Calculated properties

* Sc2MnNiO6 [P21/c]: MACE-MPA-0 (machine-learned potential) volume 10.3 Å³/atom